Computed values

1. Hf5MoC6 [C2/m]: r2SCAN N(E) within ~0.4 eV of E_F 0.276 states/eV per atom
2. GdScCu4 [Pnnm]: HSE06 N(E) within ~0.4 eV of E_F 0.517 states/eV per atom, spin polarization near the Fermi level 3.34 %, max. atomic spin moment m_s 7.181 Bohr magnetons
3. NbWMn2 [P4/mmm], P4/mmm order with 67% unlike pairs: EV93 N(E) within ~0.4 eV of E_F 1.074 states/eV per atom
4. Bi2Sn3P6 [R3m], on the lattice of Bi2Sn3As6: r2SCAN N(E) within ~0.4 eV of E_F 0.224 states/eV per atom
5. TaSn4S7Se3 [P3m1]: rev-vdW-DF2 N(E) within ~0.4 eV of E_F 0.192 states/eV per atom
6. Nb2CoIrPd8 [P-4m2]: r2SCAN (remark: doubtful) N(E) within ~0.4 eV of E_F 0.676 states/eV per atom, spin polarization near the Fermi level -8.79 %
7. BaCaRh2O8 [C2]: BLYP N(E) within ~0.4 eV of E_F 0.596 states/eV per atom, spin polarization near the Fermi level 28.91 %, max. atomic spin moment m_s 0.487 Bohr magnetons
8. Pt3SeS3Te2 [P3m1], 0% unlike-species pairs, P3m1 ordering: rev-vdW-DF2 N(E) within ~0.4 eV of E_F 0.334 states/eV per atom, energy difference ΔE with respect to the P3m1 arrangement having 33% dissimilar-atom pairs 9.048 meV/atom
9. Cr2TiW2N5 [P-6m2], 0% unlike-species pairs, P-6m2 ordering: r2SCAN N(E) within ~0.4 eV of E_F 0.704 states/eV per atom
10. Ti2Rh2Co2ZnAl [P-4m2], 100% unlike-species pairs, P-4m2 ordering: PBEsol N(E) within ~0.4 eV of E_F 0.608 states/eV per atom
11. HfMnRhFe [P4/nmm]: r2SCAN N(E) within ~0.4 eV of E_F 0.911 states/eV per atom, spin polarization near the Fermi level 6.47 %, max. atomic spin moment m_s 3.552 Bohr magnetons
12. Y6Ag4AlGa [C2/m]: HSE06 N(E) within ~0.4 eV of E_F 0.592 states/eV per atom
13. TaNb2Si6 [I212121], 67% unlike-species pairs, I212121 ordering: MVS N(E) within ~0.4 eV of E_F 0.276 states/eV per atom
14. Ta3NbCo8Ga4 [Pm-3m], alternating spin-up and spin-down (111) planes: PBEsol N(E) within ~0.4 eV of E_F 1.043 states/eV per atom, max. atomic spin moment m_s 0.000 Bohr magnetons, energy difference ΔE relative to the calculation started from ferromagnetic (FM) order 55.76 meV per Co atom
15. Mo2Re2S5TeSe2 [Pm], under uniaxial strain of +0.5% in the [100] direction: rVV10 N(E) within ~0.4 eV of E_F 0.467 states/eV per atom, strain energy E_s 0.188 meV/atom, stress along the uniaxial loading direction (positive for tension) 0.541 GPa
16. ZrTiV2Pd12 [I4/mmm]: r2SCAN N(E) within ~0.4 eV of E_F 0.492 states/eV per atom, max. atomic spin moment m_s 1.744 Bohr magnetons
17. Sc2Fe2CSn2 [C2/m], FM ordering: PBEsol N(E) within ~0.4 eV of E_F 0.746 states/eV per atom, spin polarization near the Fermi level -2.93 %, max. atomic spin moment m_s 0.983 Bohr magnetons
18. Ga3Al5N7P [P3m1], +2.25% [1-100]/[0001] shear strain: PBEsol N(E) within ~0.4 eV of E_F 0.067 states/eV per atom, strain energy E_s 1.425 meV/atom, σ_shear 1.629 GPa
19. WSnSSe2Te [P3m1]: LDA N(E) within ~0.4 eV of E_F 0.240 states/eV per atom
20. Fe4ZnGa [C2/m], uud state: r2SCAN N(E) within ~0.4 eV of E_F 0.644 states/eV per atom, spin polarization near the Fermi level 6.78 %, max. atomic spin moment m_s 2.608 Bohr magnetons, energy relative to the FM-initialized state 189.4 meV per Fe atom
21. C10H8Cl2AgI2N2 [P-1]: v2-sregTM N(E) within ~0.4 eV of E_F 0.110 states/eV per atom
22. Co3Pd8 [C2/m]: PBEsol N(E) within ~0.4 eV of E_F 1.215 states/eV per atom, spin polarization near the Fermi level -55.32 %, max. atomic spin moment m_s 2.116 Bohr magnetons
23. Am [I4/mmm]: PBEsol N(E) within ~0.4 eV of E_F 2.076 states/eV per atom, max. atomic spin moment m_s 6.073 Bohr magnetons
24. In2SnGeGa2Te6 [Amm2]: rMS-RPBEl N(E) within ~0.4 eV of E_F 0.410 states/eV per atom
25. LiTi2PbO6 [C2/c]: PBEsol N(E) within ~0.4 eV of E_F 0.185 states/eV per atom
26. Ta3WAs4 [P-1]: LDA N(E) within ~0.4 eV of E_F 0.409 states/eV per atom
27. U4ReOsAl6 [P-3m1]: r2SCAN N(E) within ~0.4 eV of E_F 0.827 states/eV per atom, spin polarization near the Fermi level 59.83 %, max. atomic spin moment m_s 2.358 Bohr magnetons
28. MgZr2ScRu2 [I4mm]: r2SCAN N(E) within ~0.4 eV of E_F 0.571 states/eV per atom
29. Lu6As3Sb2Bi [C2/m]: BEEF-vdW N(E) within ~0.4 eV of E_F 0.157 states/eV per atom
30. Ga2SbP2As [Pmm2], fixed Ga2AlP2As cell: PBEsol N(E) within ~0.4 eV of E_F 0.451 states/eV per atom
31. Hf8SiC3 [R-3m]: r²SCAN+rVV10 N(E) within ~0.4 eV of E_F 0.452 states/eV per atom
32. Sc6Zr3SO2 [C2/m], +6.75% [001]/[010] shear strain: PBEsol N(E) within ~0.4 eV of E_F 0.949 states/eV per atom, strain energy E_s 9.988 meV/atom, σ_shear 2.580 GPa